MACE-MPA-0 (machine-learned potential) run on intermetallic Pt3Al (I4/mcm), point defect Cu_Al, 1 in every 8 substituted finished: substitutional energy = 2.63 eV
PET-OMat-S (machine-learned potential) run on lanthanum bismuth nitride (La7Bi3N2) (I4/mmm), point defect P_Bi (9-fold site), 1 in every 6 substituted finished: substitutional energy = -0.05 eV
PET-OMat-S (machine-learned potential) run on chalcopyrite CuBSe2 (I-42d), Hf substituting for Cu, 1 in 8 finished: substitutional energy = 2.65 eV
TPSS run on TaSi2 (P3112), W substituting for Ta, 1 in 9 (remark: doubtful: it includes the strain energy of another functional's geometry) finished: substitutional energy = 0.62 eV
vdW-DF3-opt1 run on La4Sb3Bi (I4/mmm), point defect Si_Sb (site 2 of 2), 1 in every 12 substituted (remark: doubtful: it includes the strain energy of another functional's geometry) finished: substitutional energy = 2.04 eV
MACE-MPA-0 (machine-learned potential) run on BaSc2ZrO6 (Pmn21), Y substituting for Ba, 1 in 4 finished: substitutional energy = -1.32 eV
MACE-MPA-0 (machine-learned potential) run on strontium calcium ruthenium oxide (Sr3CaRu2O9) (P21/c), point defect Ba_Sr (site 3 of 3), 1 in every 12 substituted (remark: not the ground state) finished: substitutional energy = 0.25 eV
r²SCAN run on copper(I) hexafluoroantimonate (Fm-3m), point defect Nb_Sb, 1 in every 4 substituted (remark: doubtful: two programs disagree under PBEsol) finished: substitutional energy = -5.34 eV
OFR2 run on delta-Al3Ni2, point defect Zn_Ni, 1 in every 12 substituted (remark: doubtful: it includes the strain energy of another functional's geometry) finished: substitutional energy = 1.34 eV
PBEsol run on zinc indium tin arsenide (ZnIn2SnAs4) (I-42m), point defect P_As, 1 in every 16 substituted finished: substitutional energy = -0.02 eV
PET-OMat-S (machine-learned potential) run on tantalum molybdenum nitride (TaMoN) (P4/nmm), point defect Zr_Mo, 1 in every 8 substituted finished: substitutional energy = 0.58 eV
N12 run on AgAlTe2 (I-42d), Rh substituting for Al, 1 in 8 (remark: doubtful: it includes the strain energy of another functional's geometry) finished: substitutional energy = 1.91 eV
r²SCAN run on InGa2Al3Sb6 (Pm), Pb substituting for Ga (site 1 of 2), 1 in 8 (remark: doubtful) finished: substitutional energy = 1.21 eV
r2SCAN+SOC run on Mo3Al8 (C2/m), V substituting for Mo (11-fold site), 1 in 9 finished: substitutional energy = 0.62 eV
PBEsol run on intermetallic HfPd6Ag (P4/mmm), point defect Cu_Ag, 1 in every 4 substituted finished: substitutional energy = 0.01 eV
PBEsol run on intermetallic YCu2Zn3 (P6/mmm), point defect Au_Cu, 1 in every 12 substituted finished: substitutional energy = -0.53 eV
LDA run on β-B3Si, point defect Ge_B (site 4 of 4), 1 in every 24 substituted (remark: doubtful: it includes the strain energy of another functional's geometry) finished: substitutional energy = 3.07 eV
r²SCAN run on beta1-trinickel silicide, point defect Mn_Si, 1 in every 8 substituted finished: substitutional energy = 1.34 eV
HSE06 run on intermetallic PdAu2Zn5 (C2/m), point defect In_Pd, 1 in every 4 substituted finished: substitutional energy = 2.08 eV
HSE06 run on lanthanum tin antimonide (La4SnSb2) (I-42d), point defect In_Sn, 1 in every 4 substituted finished: substitutional energy = 0.91 eV
PBEsol run on CaF2 (Fm-3m), Ni substituting for Ca, 1 in 8 (remark: doubtful: the run may have ended in a false, metastable or unconverged electronic or spin state) finished: substitutional energy = 8.60 eV
PBEsol run on Ca2Ni4ZnP3 (C222), S substituting for P (5-fold site), 1 in 9 finished: substitutional energy = 0.02 eV
AM05 run on iridium germanide (IrGe4) (P3121), point defect Au_Ir, 1 in every 6 substituted (remark: doubtful: it includes the strain energy of another functional's geometry) finished: substitutional energy = 1.53 eV
r²SCAN run on In5GaAs4Sb2 (P3m1), point defect Si_As (site 1 of 4), 1 in every 12 substituted finished: substitutional energy = 1.51 eV
PBEsol run on scandium palladium silicide (Sc6PdSi2) (P31m), point defect Bi_Si, 1 in every 6 substituted (remark: doubtful: the cells may differ in a second way, such as a distortion that only some of them made, so their differences needn't come from the stated change) finished: substitutional energy = 0.03 eV
PBEsol run on intermetallic Pd2In3 (P-3m1), point defect Pt_Pd, 1 in every 12 substituted finished: substitutional energy = 0.02 eV
rVV10 run on beta-MoSi2 (P6222), Be substituting for Si, 1 in 18 (remark: doubtful: it includes the strain energy of another functional's geometry) finished: substitutional energy = -0.27 eV
optB88-vdW run on strontium nickel silicide (SrNiSi3) (I4mm), point defect Al_Si (5-fold site), 1 in every 27 substituted (remark: doubtful: it includes the strain energy of another functional's geometry) finished: substitutional energy = 0.08 eV
r²SCAN run on magnesium oxide (Fm-3m), point defect Na_Mg, 1 in every 16 substituted finished: substitutional energy = 4.93 eV
r2SCAN+SOC run on SrPt2Si (P3212), Ca substituting for Sr, 1 in 9 (remark: doubtful: it includes the strain energy of another functional's geometry) finished: substitutional energy = -0.05 eV
optB88-vdW run on Zr4C2SbAs (P-6m2), point defect Pb_As, 1 in every 4 substituted (remark: doubtful: it includes the strain energy of another functional's geometry) finished: substitutional energy = 2.43 eV
LDA run on MgHgZn2Se4 (Cm), Ga substituting for Hg, 1 in 4 (remark: doubtful: it includes the strain energy of another functional's geometry) finished: substitutional energy = 0.01 eV